Computed values

* NbMoAl₁₀ [R3̄, rhombohedral]: PW91 (remark: doubtful: it includes the strain energy of another functional's geometry) E_f -0.24 eV atom⁻¹
* wurtzite zinc oxide [P6₃mc, hexagonal]: PBEsol harmonic average of the effective mass of holes over crystal directions 0.409 m_e [experiment: hole mass = 0.59 m_e (wurtzite, single value)]
* W₂MoO₉ [P3̄m1, trigonal]: PBE length of lattice vector a 5.414 Å, lattice constant c 6.629 Å, mass density 5.996 g/cm^3, average distance from each atom to its closest neighbor 1.912 Å, smallest first-neighbour distance of tungsten 1.917 Å, maximum first-shell W–neighbour separation r_max 1.917 Å
* Mn₂HgSi [P4/mmm, tetragonal]: PET-OMat-S (machine-learned potential) bulk modulus B0 111 GPa
* ordered Sn₀.₅Si₀.₅Se₂ [C2, monoclinic]: SCAN calculated direct band gap 1.275 eV
* ZrTa [P3̄m1, trigonal]: PBE wavenumber of the lowest-lying optical phonon at the Brillouin zone centre (negative if imaginary) -87.37 cm⁻¹
* Ag₄Cu₃Al [Pmm2, orthorhombic]: EAM (force field) V/N 15.4 Å^3/atom
* PbRu2SnO6 [P4/mmm]: r²SCAN+rVV10 (remark: doubtful) net magnetic moment μ 0.38 μB per atom
* CsCl-type RuSi [Pm-3m], +2.4% shear strain between [001] and [110]: PET-OMat-S (machine-learned potential) wavenumber of the lowest-lying optical phonon at the Brillouin zone centre (negative if imaginary) 200.4 cm⁻¹
* ordered In₀.₆₂₅Ga₀.₃₇₅Te [C2, monoclinic]: AM05 E_f -0.25 eV atom⁻¹
* RbAgI2 [P-3m1], on the lattice of RbAgBr2: PBEsol me* 0.48 m_e
* Hf₂ZrSi₃N₈ [P1, triclinic], (010)-plane biaxial strain: -2%: PBEsol V/N 11.2 Å^3/atom
* BaRu3O6 [R3m]: PBEsol (remark: doubtful: the cell's symmetry or starting geometry may have kept it from a lower structure) V/N 17.1 Å^3/atom
* B11 TiAu [P4/nmm]: SevenNet-l3i5 (machine-learned potential) wavenumber of the lowest-lying optical phonon at the Brillouin zone centre (negative if imaginary) 72.80 cm⁻¹
* aluminum iodide, nanosheet: r²SCAN+D3(BJ) IP 6.48 eV
* bcc iron [Im3̄m, cubic]: PBE net magnetic moment μ 2.21 μB per atom [experiment: saturation moment per atom = 2.22 μB (ground state)]